Simulation summary

A neutral vacancy on the Sc sublattice (V_Sc) (site 2 of 2) in Sc6Sb3AsSe2 in C2/m (supercell size: 36 atoms) was studied in DFT (r2SCAN), where its average nearest-neighbor outward relaxation at the defect site equals 0.003 Å and its maximum change in position of a host atom equals 0.093 Å.